Computed values

We ran scalar-relativistic r²SCAN on an isolated pair of neutral S and Sn atoms (lowest electronic state found, positive if the Sn end is positive) and found that its electric dipole moment μ(r = 1.2 Å) is 0.04 D, its electric dipole moment μ(r = 1.3 Å) is -0.20 D, its electric dipole moment μ(r = 1.4 Å) is -0.22 D, its electric dipole moment μ(r = 1.5 Å) is -0.04 D, its electric dipole moment μ(r = 1.6 Å) is 0.28 D and its electric dipole moment μ(r = 1.8 Å) is 1.16 D. When gaseous AsF3 is calculated with PBE0-D3(BJ), the dipole moment μ is 2.54 D, the HOMO energy level is -10.06 eV, the computed HOMO–LUMO gap is 8.92 eV, the E_ZPE is 17.8 kJ/mol, the molar entropy under standard conditions of pressure, 298 K is 289 J/(mol K) and the harmonic wavenumber of the strongest infrared band is 696 cm-1.